Calculated properties

crystal; space group; functional; result
monoclinic La2MgGe6; No. 12; r2SCAN; "Ge 4p PDOS per atom integrated over occupied states 2.8; centre of gravity of the occupied Ge 4p states with respect to the Fermi energy -3.05 eV"
rhombohedral CsCe2(PO4)3; No. 167; r2SCAN; "Cs 5p PDOS per atom integrated over occupied states 6.0; VBM-referenced center of mass of the occupied Cs 5p partial DOS -5.67 eV; Ce 5d PDOS per atom integrated over occupied states 1.4; VBM-referenced center of mass of the occupied Ce 5d partial DOS -3.49 eV; Ce 4f PDOS per atom integrated over occupied states 0.8; VBM-referenced center of mass of the occupied Ce 4f partial DOS -1.56 eV"
monoclinic C14H13N3O6; No. 4; r2SCAN+rVV10; "C 2p PDOS per atom integrated over occupied states 2.7; VBM-referenced center of mass of the occupied C 2p partial DOS -4.53 eV; H 1s PDOS per atom integrated over occupied states 0.6; VBM-referenced center of mass of the occupied H 1s partial DOS -5.69 eV; O 2p PDOS per atom integrated over occupied states 4.5; VBM-referenced center of mass of the occupied O 2p partial DOS -3.25 eV"
orthorhombic Ba4Fe2PtO10; No. 64; r2SCAN+U; "Ba 5p PDOS per atom integrated over occupied states 5.9; VBM-referenced center of mass of the occupied Ba 5p partial DOS -11.41 eV; Fe 3d PDOS per atom integrated over occupied states 5.7; VBM-referenced center of mass of the occupied Fe 3d partial DOS -5.87 eV; Pt 5d PDOS per atom integrated over occupied states 7.6; VBM-referenced center of mass of the occupied Pt 5d partial DOS -4.12 eV"